- LiSeAsS (#8), +1% (100) biaxial strain: hybrid DFT (HSE06) V/N 20.7 Å^3/atom
- In<sub>7</sub>GaN<sub>5</sub>As<sub>3</sub> (#156): DFT (r2SCAN) ΔE<sub>f</sub> -0.06 eV atom⁻¹
- ordered Hf<sub>2</sub>Te<sub>2.5</sub>S<sub>0.5</sub> (#12): DFT (r2SCAN) mass per unit volume 8.837 g cm⁻³, mean nearest-neighbour distance 2.694 Å, lattice parameter b 3.869 Å, lattice constant c 7.918 Å, β angle of the conventional unit cell 102.5 °
- YAuO<sub>2</sub> (#194), uniaxially strained by +3% along [11-20]: DFT (PBEsol) V/N 16.4 Å^3/atom
- ordered Mg<sub>0.25</sub>Hg<sub>0.75</sub>Se (#7), uniaxially strained by -1% along [001]: DFT (PBEsol) calculated band gap E<sub>g</sub> 0.00 eV
- YScTi<sub>2</sub>V<sub>2</sub>Ir<sub>4</sub> (#21), -4.5% (001) biaxial strain: HISS density of states within about 0.2 eV of the Fermi energy 0.362 states/eV per atom, strain energy 67.11 meV per atom, average of the two in-plane principal stresses (tension taken as positive) -13.42 GPa
- Cs2CrBr6 (Fm-3m): optB88-vdW calculated band gap E<sub>g</sub> 0.00 eV
- Cs2IrF6 (P-3m1): hybrid DFT (HSE06) largest atomic spin magnetic moment 0.635 μ_B
- Ba<sub>6</sub>NiAu (#163): PET-OMat-S (machine-learned potential) Voigt–Reuss–Hill shear modulus 6.82 GPa, Hill Young's modulus E<sub>H</sub> 17.01 GPa, elastic stiffness constant C<sub>11</sub> 20.31 GPa, elastic stiffness constant C<sub>12</sub> 7.56 GPa, elastic stiffness constant C<sub>13</sub> 5.73 GPa, elastic stiffness constant C<sub>33</sub> 22.41 GPa
- LaHgPb (#186): PET-MAD-S 1.6 (machine-learned potential) (remark: doubtful: it relaxed to a cell whose proportions differ from the given one's by over 8%) elastic stiffness constant C<sub>44</sub> 26.92 GPa, Hill-averaged Poisson ratio 0.339, longitudinal wave velocity of the polycrystalline aggregate 2.689 km/s, speed of sound (shear waves, polycrystal) 1.326 km/s, θ<sub>D</sub> from elastic constants 143.9 K
- BaAgN (#15): HSE12s calculated band gap E<sub>g</sub> 1.21 eV
- TiPdSi (#129): SevenNet-0 (machine-learned potential) (remark: without LO-TO splitting) highest optical phonon frequency at Γ 340 1/cm